{"formula": "polar orthorhombic (Pca21) Hf₀.₅Zr₀.₅O₂ with Ce on 6.25% of the cation sites", "case": "one Hf₁₅Zr₁₅Ce₂O₆₄ quasi-random supercell as a single-domain (001) film, equibiaxial strain of -1%, Voigt axes set with 1 on the long axis and 3 on the polarization vector counted from the fluorite structure", "xc": "r2SCAN", "remark": "not checked against measurements", "stiffness coefficient C11 [GPa]": 400, "stiffness coefficient C22 [GPa]": 401, "stiffness coefficient C33 [GPa]": 403, "stiffness coefficient C23 [GPa]": 142, "stiffness coefficient C13 [GPa]": 125, "stiffness coefficient C12 [GPa]": 168}
{"formula": "RuAl", "sg": "Pm-3m", "case": "free-standing 1.2 nm diameter [110] nanowire, 36 atoms per repeat, as Al18Ru18, 300 K, current along the wire", "xc": "RPBE on rescaled r2SCAN geometries", "remark": "not checked against measurements; functionals differ widely on its moments", "G_ball (ΔEF = -0.2 eV) [G₀]": 8.89, "G_ball (ΔEF = -0.1 eV) [G₀]": 6.47, "G_ball (ΔEF = +0.1 eV) [G₀]": 5.89, "G_ball (ΔEF = +0.2 eV) [G₀]": 5.02}
{"formula": "clean CoSi₂(111) surface with Si–Co–Si trilayer termination", "case": "surface Co atom (bonded to 7 Si, and to Si of the adsorbate; 0.4 Å below the adsorbate-free surface's top heavy atom) beside reacted SiMeCl3 (split into CH3Cl2Si (on Co and Si) and Cl (on Co and Si)), coverage 0.91 × 10¹⁴ cm⁻²", "xc": "r2SCAN+rVV10", "remark": "other products may be lower", "Co-Si bond length (min) [Å]": 2.24, "largest bonded Co–Si distance [Å]": 2.51, "r(Co_surf–Si_ads) [Å]": 2.23}
{"formula": "gas-phase dissociation Ru(Me-amd)(CO) → Ru(Me-amd) + CO", "case": "Me-amd: N,N'-dimethylacetamidinato", "xc": "r2SCAN-D4//ωB97X-D3(BJ)", "remark": "not checked against measurements; a ground state's spin is unsure", "0 K bond dissociation energy [eV]": 3.08}
{"formula": "molybdenite (moly disulfide)", "sg": "P6₃/mmc, no. 194", "case": "Cu-on-Mo substitution", "xc": "r2SCAN+rVV10", "Bader charge of the Cu atom in charge state 0 [e]": 0.67, "Bader charge of the Cu atom in charge state -1 [e]": 0.67, "Bader charge of the Cu atom in charge state -2 [e]": 0.66}
{"formula": "*HCHO → *HCO + *H on t-WSi₂(112) (tetragonal phase, Si-terminated)", "xc": "harmonic transition-state theory on rev-vdW-DF2", "remark": "this method missed its lab check on barriers", "log10(k1/s⁻¹), forward step, T = 200 °C": 2.5, "log10(k1/s⁻¹), forward step, T = 300 °C": 4.3, "log10(k1/s⁻¹), forward step, T = 400 °C": 5.6, "log10 of the reverse rate coefficient in s⁻¹ per surface site at 300 °C, for unit coverages of the reacting species": 5.1, "log10 of the probability of reaction per surface impingement from the gas at 300 °C": 0.0}
{"formula": "F atom loss from gaseous IrF₂Cl₂ to form IrFCl₂", "xc": "CCSD(T)//ωB97X-D3(BJ)", "remark": "not checked against measurements", "0 K bond dissociation energy [eV]": 3.29}
{"formula": "molecular O₂ at an interstitial site in a-In-Zn-O (In:Zn atomic ratio 2:1)", "case": "void-adjacent site where it sits as triplet O₂ in charge state 0, neither O bonded to a metal", "xc": "DD-PBE0", "remark": "a learned potential made the glass; not checked against measurements, and a related check on crystals missed; one site in one model", "effective Hubbard correlation energy U of the defect [eV]": 0.23}
{"formula": "missing O atom near the interface of amorphous HfO₂ with amorphous InGaZn₄O₇", "case": "1.8 Å into the amorphous HfO2 from interface 1, total charge 0, reaction: the O vacancy + H2 → 2 H on its cations", "xc": "RPBE + transition-state theory with a kT/h prefactor", "remark": "one path at one site in one model; may include a change elsewhere in the stack; not checked against measurements", "log10(k_reverse [s⁻¹]) at 125 °C, incl. ZPE": -2.2, "log10(k_reverse [s⁻¹]) at 400 °C, incl. ZPE": 4.2}
{"formula": "hydroxylated m-ZrO₂(-111) slab carrying 4.5 bridging OH per nm²", "case": "reaction O-H* + Hf(NMe2)4 → O-Hf(NMe2)3* + HNMe2 (Hf(NMe2)4 = tetrakis(dimethylamido)hafnium) at a full inhibitor layer of butanal (bound by butanal + H* → C4H9O*; 3.0 per nm²), less one molecule per cell,, 1.33 nm² supercell, gas pressure 10 Pa", "xc": "transition-state theory on HSE06-D3(BJ)//r2SCAN+rVV10", "remark": "not checked against measurements; an unconfirmed saddle; with estimated vibrations", "Ea(from adsorbed state, 250 °C) in the Arrhenius rate law [eV]": 0.43, "log10 k_fwd (k_fwd in s⁻¹, adsorbed reactant) at 250 °C": 9.0, "log10 of the reverse rate constant in s⁻¹ at 250 °C": 10.5, "log10 γ (γ = reaction probability per collision) at 250 °C": 0.0}
{"formula": "elemental silicon", "sg": "Fd-3m, no. 227", "case": "ordered substitutional alloy with Ga occupying 1/16 of the Si sites, neutral Si₁₅Ga supercell, space group F-43m", "xc": "r2SCAN", "average lattice constant a (per host unit cell) [Å]": 5.456, "ΔV per Ga atom vs. the undoped host [Å^3]": 2.9}
{"formula": "coherently strained Cu on V(100)", "case": "3-ML overlayer", "xc": "r2SCAN+rVV10", "remark": "the slab's magnetism may be an artefact", "work function [eV]": 4.56, "minimum first-layer–substrate V distance [Å]": 2.57, "q_Bader per atom (first layer) [e]": -0.43, "absolute value of the Hirshfeld-projected spin moment per atom, top layer [μB]": 0.00, "d-band center of the top layer relative to the Fermi level [eV]": -2.21}
{"formula": "amorphous InZnO_x (In/Zn = 1/1)", "case": "O atom (bonded to 1 In and 3 Zn; 1.80 Å from the defect) at interstitial H (charge -1; as a hydroxyl; nearest metals Zn at 2.2 Å, Zn at 2.4 Å, In at 2.6 Å, In at 2.6 Å and In at 2.7 Å)", "xc": "r2SCAN", "remark": "such values missed their lab check; a learned potential made the glass; metals trap two of the electrons, and in HSE06 such forms are almost never as stable as charge +1; includes a lasting rearrangement of the glass", "C_Q (e²qQ/h) of ¹⁷O [MHz]": 3.53, "asymmetry parameter η of the electric field gradient tensor": 0.59}
{"formula": "Mo single atom + 2 V_Se (adjacent, both top layer) in free-standing 1H-WSe₂ monolayer", "xc": "HSE06+rVV10 on r2SCAN+rVV10 geometries", "remark": "the same calculation in r2SCAN+rVV10 missed its lab check; the top is a crossing of two electronic states", "energy at the top of the pass-through barrier, relative to the atom far from the sheet [eV]": -0.58, "energy relative to an adatom on the pristine sheet at the transition state for passing through [eV]": 0.18}
{"formula": "amorphous phase of In-Ga-Zn-O with 2:1:1 cation stoichiometry", "case": "O atom (neighbours Ga at 1.91 Å (which has 4 O), Zn at 1.99 Å (4 O), Zn at 2.09 Å (4 O), In at 2.24 Å (5 O); 2.89 Å from the defect) at an O vacancy (charge +1; the missing O was bonded to 2 In and 2 Zn; nearest metals Zn at 2.2 Å, In at 2.2 Å, In at 2.3 Å, Zn at 2.5 Å and Zn at 3.5 Å)", "xc": "r2SCAN", "remark": "a learned potential made the glass; it may ionize in a larger cell; this form is never the stable one in HSE06", "spin-up minus spin-down s-electron count in the atomic PAW sphere [electrons]": 0.006, "spin-up minus spin-down p occupancy of the atom's PAW sphere [electrons]": 0.031}
{"formula": "sinoite (disilicon dinitride oxide)", "case": "Sc-on-Si substitution", "xc": "G₀W₀@r2SCAN + r2SCAN relaxation energies", "remark": "less sure for a partly filled d or f shell; an unsure finite-size correction; the host's gap may be too narrow; not converged with the cell's size; not checked against measurements", "(-1/-3) charge transition level above the VBM [eV]": 7.07}
{"formula": "dissociative attachment process e + SiCl₂(SH) → Cl + SiCl(SH)⁻ in the gas phase", "xc": "r2SCAN-D4//ωB97X-D3(BJ)", "remark": "not checked against measurements", "thermodynamic threshold energy at 0 K [eV]": 1.98}
{"formula": "hydroxyl-covered (0001) face of alpha-Al₂O₃ with 15.3 bridged OH groups/nm²", "case": "band of the O-H stretch of hydrogen-bonded OH bonded to two Al (the higher in wavenumber of 2 such; one mode per cell) at the reacting site after the step O-H* + MoCl5 → O-MoCl4* + HCl, slab model with a cell area of 1.4 nm²", "xc": "r2SCAN+rVV10", "remark": "not checked against measurements; the product may have lower forms", "surface-normal component of the infrared intensity per cell [km/mol]": 12}
{"formula": "SiH₄ adsorbed on CoSi(100) exposing both Co and Si atoms", "xc": "optB88-vdW//rev-vdW-DF2", "remark": "the same calculation in rev-vdW-DF2 missed its lab check on binding energies", "harmonic Gibbs free energy of adsorption at 10 Pa and 200 °C [eV]": 0.18, "harmonic Gibbs free energy of adsorption at 10 Pa and 300 °C [eV]": 0.41, "harmonic Gibbs free energy of adsorption at 10 Pa and 400 °C [eV]": 0.64}
{"formula": "single W atom adsorbed on a free-standing 1H-MoS₂ monolayer containing one substitutional Re at one Mo site", "xc": "rev-vdW-DF2 on r2SCAN+rVV10 geometries", "remark": "not checked against measurements; a trap on the path costs more to leave", "energy barrier for passing through the monolayer from the landing site [eV]": 2.57}
{"formula": "bond scission in adsorbed CCCC to give 2 C2* on Rh(111)", "xc": "non-spin-polarized r2SCAN+rVV10//rev-vdW-DF2", "remark": "the same calculation in rev-vdW-DF2 missed its lab check; these minima needn't be the lowest", "forward reaction barrier relative to the local minimum directly before the TS [eV]": 1.588, "ETS − E(local minimum just after the TS) [eV]": 1.480}
{"formula": "vacancy-compensated Sc-doped Pca2₁ Hf₀.₅Zr₀.₅O₂, Sc on 6.25% of cation sites and vacancies on 1.56% of O sites", "case": "(111) film, -1% biaxial strain, Hf₁₅Zr₁₅Sc₂O₆₃ SQS cell, homogeneous polarization switching with polar and spacer layers interchanged", "xc": "PBEsol", "remark": "not checked against measurements", "ferroelectric switching barrier [meV per formula unit]": 52.1, "energy of the switched state referenced to the as-built state, dopants staying on the same sites [meV per formula unit]": 16.4, "half the switched polarization along c [μC/cm²]": 52.9}
{"formula": "MoO₂ on Si/Mo(110) at an Si precoverage of 16.9 atoms/nm²", "case": "periodic surface cell of 1.12 square nanometres", "xc": "rev-vdW-DF2", "remark": "this method missed its lab check on clean surfaces; an adsorbed state may be short-lived", "change in adsorption energy relative to the clean surface (positive = weaker binding) [eV]": 1.53}
{"formula": "the gas-phase dissociative ionization e⁻ + Ni(C2H4)(CO)2 → Ni(CO)2⁺ + C2H4 + 2 e⁻", "xc": "PBE0-D3(BJ)//ωB97X-D3(BJ)", "remark": "not checked against measurements; the double hybrid and the other functionals disagree", "thermodynamic threshold energy at 0 K [eV]": 8.96}
{"formula": "reaction WO₂Br₂(g) + e⁻ → WOBr₂⁺(g) + O(g) + 2e⁻", "xc": "B2GP-PLYP-D3(BJ)//ωB97X-D3(BJ)", "remark": "not checked against measurements", "thermodynamic threshold energy at 0 K [eV]": 15.63}
{"formula": "reaction Ru(cod)(CO)3(g) + 22 O3(g) → Ru(s) + 8 CO2(g) + 3 CO(g) + 22 O2(g) + 6 H2O(g)", "case": "cod: 1,5-cyclooctadiene", "xc": "rev-vdW-DF2", "remark": "this method missed its lab check, putting depositions too far uphill", "electronic energy change of the reaction, ΔE [eV]": -71.99, "reaction free energy at 200 °C with each gas at 1 bar [eV]": -83.09, "reaction free energy at 300 °C with each gas at 1 bar [eV]": -85.44, "reaction free energy at 400 °C with each gas at 1 bar [eV]": -87.73}
{"formula": "Zr₂Al₂O₇ with an amorphous structure", "case": "reaction Al-O + H2O → Al-OH + H-O of one molecule with one Al-O bond, at one typical 1.82 Å bond of the attacked AlO5 unit, leaving O shared by 1 Al and 2 Zr, its other bonds at 108° and 136° to this one", "xc": "r2SCAN+rVV10", "remark": "a learned potential made the glass; the attacked bond doesn't fully break", "calculated Eg(Γ) of the product cell [eV]": 4.14}
{"formula": "the gas-phase dissociative electron attachment e⁻ + ZrF4 → ZrF3 + F⁻", "xc": "CCSD(T)//ωB97X-D3(BJ)", "remark": "not checked against measurements", "thermodynamic threshold energy at 0 K [eV]": 3.41}
{"formula": "the reaction MoN(CO)* → MoN* + CO* on Mo/N-terminated β-Mo2N(001)", "xc": "rev-vdW-DF2", "remark": "this method puts whole depositions too far uphill", "reaction energy at infinite separation of the adsorbed species [eV]": -0.01}
{"formula": "Ru2Al3", "sg": "I4/mmm", "case": "N trapped at a vacancy of Al, the lowest of the inequivalent Al sites, N next to 1 Al and 4 Ru", "xc": "r2SCAN", "Bader charge on N [e]": -1.28, "V_Bader(N) [Å^3]": 10.0}
{"formula": "tetragonal ditungsten nitride", "sg": "I4₁/amd, no. 141", "case": "Al-on-N substitution", "xc": "PBEsol on r2SCAN geometries", "remark": "not checked against measurements; the host's order may not be its lowest", "dissolution energy of Al with bulk Al and N₂ as reference states [eV]": 6.37}
{"formula": "amorphous GaZnO_x (Ga/Zn = 1/2)", "case": "Ga atom (bonded to 4 O at 1.84 to 1.89 Å), melt-quench model no. 1, without defects", "xc": "HSE06 on r2SCAN geometries", "remark": "such values missed their lab check; a learned potential made the glass", "⁷¹Ga quadrupole coupling constant (C_Q) [MHz]": -22.9}